Simulation summary

Compound & Symmetry & Method & Density of states within about 0.2 eV of the Fermi energy [states/eV per atom] \\
\hline
titanium molybdenum silicide (Ti3MoSi4) & Pm, no. 6 & PBEsol & 0.590 \\